clean Mo(110), reaction thiophene → C4H4S* (with its ring open), 1.12 nm² cell
functional: r2SCAN+rVV10
remark: not checked against measurements
reaction energy to the adsorbed products, relative to the separated reactants: -4.44 eV